When CF3COOH(ads) on freestanding ML-MoS2 (molecular adsorption, coverage 0.72 nm⁻²) is calculated with r²SCAN+rVV10, the shortest non-bonded adsorbate C to surface S distance is 3.22 Å, the largest change in C-F bond length on adsorption is 0.005 Å, the largest change in O-H bond length on adsorption is 0.003 Å and the largest change in C-O bond length on adsorption is -0.003 Å.